Q: What does DFT-PBEsol give for Co2PtCu4 in P1?
A: The net magnetization is 0.5 μ_B/atom.